First-principles data

Calculations on a short-circuited TaN(111)/Al₀.₈₆B₀.₁₄N(0001)/TaN(111) capacitor with a wurtzite film and Ta-terminated electrodes (8-cation-layer film, minority cations ordered in zigzag chains, rocksalt TaN electrodes strained to the film lattice, monodomain) with r2SCAN+rVV10 (remark: this method missed its lab check; an interface reacted; includes any change in the interface's bonding) yield a change in electron barrier height on polarisation reversal (pointing away from the electrode minus towards it) of -0.09 eV and an effective interfacial screening length of -0.003 Å.
With ωB97X-D3(BJ), we obtain for the vapor-phase conversion of Rh(CH₂CHCH₂)(CO)₂ into RhH(CH₂CHCH₂)(CH₃)(CO)₂ via CH₄ oxidative addition a Hirshfeld charge q_Rh in reactant 1 of 0.16 e, a length of the reacting C–H bond in the second reactant of 1.10 Å, a Mayer bond index for the C-H bond that reacts in the second reactant of 1.00 and a net atomic charge of C in the second reactant from Hirshfeld analysis of -0.17 e.
Calculations on an O atom (bonded to 2 In and 1 Ga; 2.57 Å from the defect) at an O vacancy holding one H (charge -1; as H on metal; the missing O was bonded to 1 In, 1 Ga and 2 Zn; nearest metals In at 1.7 Å, Zn at 2.1 Å, Zn at 2.2 Å, Ga at 2.6 Å and Ga at 3.5 Å) in amorphous InGaZnO_x (In/Ga/Zn molar ratio 1/1/2) with r2SCAN (remark: not checked against measurements; a learned potential made the glass; metals trap two of the electrons, and in HSE06 such forms are almost never as stable as charge +1; without the cell's charged background, about 0.2 eV higher per unit of positive charge; with the core hole its sign may differ) yield an initial-state oxygen 1s core-electron binding energy minus its mean value in the film without defects of -0.20 eV and an initial-state contribution to the O 1s binding energy shift, referenced to the same atom with no defect present of -0.29 eV.
With r2SCAN, we obtain for a Zn atom (bonded to 4 O; 2.95 Å from the defect) at interstitial H (charge -1; as H on metal; nearest metals Zn at 1.6 Å, Zn at 1.8 Å, Zn at 3.0 Å, Zn at 3.6 Å and Ga at 3.7 Å) in amorphous InGaZnO_x (In/Ga/Zn molar ratio 3/1/2) (remark: not checked against measurements; a learned potential made the glass; usually not the lowest form at this charge; includes a lasting rearrangement of the glass; without the cell's charged background, about 0.2 eV higher per unit of positive charge; with the core hole its sign may differ) an initial-state zinc 1s core-electron binding energy minus its mean value in the film without defects of 0.33 eV and an initial-state contribution to the Zn 1s binding energy shift, referenced to the same atom with no defect present of -0.09 eV.
Calculations on an O atom (bonded to 2 In and 1 Ga; to 3 In and 1 Ga without the defect; 2.63 Å from the defect) at interstitial H (charge -1; as a hydroxyl; nearest metals In at 2.6 Å, In at 2.7 Å, In at 2.8 Å, Zn at 3.2 Å and In at 3.2 Å) in amorphous InGaZnO_x (In/Ga/Zn molar ratio 4/1/1) with HSE06 on r2SCAN geometries (remark: such values missed their lab check; a learned potential made the glass; it may ionize in a larger cell; metals trap two of the electrons, and in HSE06 such forms are almost never as stable as charge +1) yield a ¹⁷O NMR quadrupolar coupling parameter C_Q of 4.39 MHz.
With HSE06 on r2SCAN+rVV10 geometries, we obtain for wurtzite AlN co-doped with Ca (12.5% of cation sites) and Sn (12.5% of cation sites) (σ = 0, Al₃₆Ca₆Sn₆N₄₈ SQS (one configuration), homogeneous P reversal, wurtzite → h-BN-like → inverted wurtzite) a calculated bandgap (at the transition state) of 2.46 eV.
Calculations on the reaction AlMe2* → AlMe* + Me* (further dissociation; following AlMe3 → AlMe2* + Me*; the grafted Al is bonded to three Cu of the surface) on bare Cu(111) surface (surface cell area 0.88 nm²) with r2SCAN+rVV10 (remark: not checked against measurements) yield an energy of reaction of 0.17 eV.
With HSE06-D3(BJ)//r2SCAN+rVV10, we obtain for the reaction O-SnMe3* + H2O → O-SnMe2(OH)* + CH4 (co-reactant's ligand exchange; following O-H* + SnMe4 → O-SnMe3* + CH4; the grafted Sn is bonded to one O of the surface) on α-cristobalite SiO2(101) with 4.9 single silanols per nm² (1.63 nm² cell) (remark: r2SCAN+rVV10 missed its lab check on barriers) a ΔE‡ relative to the adsorbed reactants of 1.69 eV, a ΔE‡ relative to separated reactants of 0.96 eV and a reverse activation energy relative to the adsorbed products of 1.85 eV.